{"compound": "Σ17(530) grain boundary in W with F at interstitial site 1 and Cl at the tight substitutional site", "method": "PET-MAD (a learned potential)", "segregation energy per defect [eV]": -3.98, "boundary energy [J/m²]": -1.89, "excess volume [Å]": 1.10}
{"compound": "Mo Σ5(310) grain boundary co-doped with one Si atom in void 1 and one F atom in place of Mo at the roomy site", "method": "PET-MAD (a learned potential)", "segregation energy per defect [eV]": -1.67, "boundary energy [J/m²]": -1.76, "excess volume [Å]": 1.98}